First-principles data

Within r2SCAN, ordered Rb0.5Na0.5LiO (space group #31) (+2.4% uniaxial strain along [001]) is found to have an electron effective mass m* of 0.49 mₑ. GaB3N2As2 (space group #38) (on the lattice of GaB3N2P2) was studied in LDA, where its mean density of states in a window of roughly ±0.2 eV centred on E_F equals 0.072 states/eV per atom.